Calculated properties

1. [Ga(C₃H₆NO₃)(H₂O)₄]2+ in water, octahedral, singlet, ligand bound by 1 amine N and 1 carboxyl O, protonated at alcohol O; ligand, in any protonation state: L-serinate: ωB97M-V/SMD//B3LYP-D4 with no outer waters Wiberg bond order from Ga to the ligand's carboxyl O 0.48, Wiberg bond order from Ga to the ligand's amine N 0.44, lowest Wiberg bond order from Ga to water 0.37, highest Wiberg bond order from Ga to water 0.40